Calculated properties

| compound | functional | bulk modulus [GPa] |
|---|---|---|
| half-Heusler MnPtSn | DFT-r2SCAN | 118 |